First-principles data

With HSEsol, we obtain for Mg24HgZn7O32 (P4/mmm) a calculated band gap with spin-orbit coupling of 2.61 eV, a density of 4.85 g/cm³ and an energy above competing phases of 47 meV/atom.

With r²SCAN+U, we obtain for Fe<sub>2</sub>Ba<sub>2</sub>GeO<sub>7</sub> (P2<sub>1</sub>, No. 4) a density of 4.83 g/cm³ and an energy above competing phases of 1 meV/atom.

With r²SCAN+U+rVV10, we obtain for Rb2Cu3O4 (R-3m) a volume of 16.2 Å³ per atom.

Calculations on Hg<sub>7</sub>TiMg<sub>8</sub> (I4/mmm, No. 139) with r2SCAN meta-GGA yield an energy of formation of -0.19 eV per atom.

With r²SCAN+D4, we obtain for Nb<sub>2</sub>Sb<sub>3</sub>S<sub>4</sub> (P-1, No. 2) a volume of 23.9 Å³ per atom.

With HSE06 hybrid DFT, we obtain for MgY<sub>2</sub>B<sub>4</sub>O<sub>10</sub> (P2<sub>1</sub>/c, No. 14) a calculated band gap of 7.01 eV.

With r²SCAN+U, we obtain for Ni<sub>16</sub>EuBa<sub>15</sub>O<sub>32</sub> (Pm, No. 6) an energy of formation of -2.01 eV per atom.

With DFT (PBEsol), we obtain for a neutral O vacancy defect (VO) in Zr<sub>24</sub>RhO<sub>47</sub> (P1, No. 1) a change of the net moment by a vacancy of -2 μB.

With r2SCAN meta-GGA, we obtain for W<sub>3</sub>Al<sub>2</sub>N<sub>6</sub> (P6<sub>3</sub>/mcm, No. 193) a volume of 9.7 Å³ per atom.

Calculations on AgPH<sub>2</sub>S (P2<sub>1</sub>/c, No. 14) with r2SCAN meta-GGA yield a volume of 15.6 Å³ per atom.

With HSE06 hybrid DFT, we obtain for Al<sub>6</sub>Sc<sub>4</sub>MgO<sub>16</sub> (C2/m, No. 12) a calculated band gap of 6.14 eV.

Calculations on AlSc<sub>2</sub>ZnCuO<sub>6</sub> (P2/m, No. 10) with r2SCAN meta-GGA yield a volume of 11.5 Å³ per atom.

Calculations on Ga<sub>2</sub>Mg<sub>2</sub>SrN<sub>4</sub> (P4/m, No. 83) with r2SCAN meta-GGA yield an energy of formation of -0.83 eV per atom.

Calculations on Mo<sub>2</sub>VN<sub>5</sub> (Cmcm, No. 63) with r²SCAN+rVV10 yield a volume of 11.4 Å³ per atom.

With G₀W₀@r²SCAN (with r²SCAN's spin-orbit coupling added), we obtain for Pb<sub>3</sub>Sr<sub>3</sub>KCl<sub>13</sub> (R3, No. 146) a calculated least direct gap by G0W0 with spin-orbit coupling of 5.65 eV and a calculated excess of the least direct gap over the band gap by G0W0 with spin-orbit coupling of 0.01 eV.

Calculations on the (100) surface of RbKCaSnO4 (I-4) with r2SCAN meta-GGA (remark: on (100), next to K, O and Rb) yield a barrier to splitting gaseous H2 in r2SCAN of 0.12 eV, a barrier to splitting adsorbed H2 in r2SCAN of 0.31 eV and a transition-state energy for splitting H2 in r2SCAN of 0.12 eV.